GGA-PBEsol run on tetragonal Ga2CS (I-42d, No. 122), using the Al2CS cell parameters finished: static dielectric constant = 12.4
GGA-PBEsol run on hexagonal RbC (P-62m, No. 189) finished: static dielectric constant = 8.9
GGA-PBEsol run on 4H-ZnS (P63mc), +6.75% shear strain between [1-100] and [11-20] finished: static dielectric constant = 9.0 [measured: unstrained ZnS (phase not stated): static permittivity = 8.4]
r²SCAN run on tetragonal Li2BeSnS4 (I-4, No. 82) finished: static dielectric constant = 7.5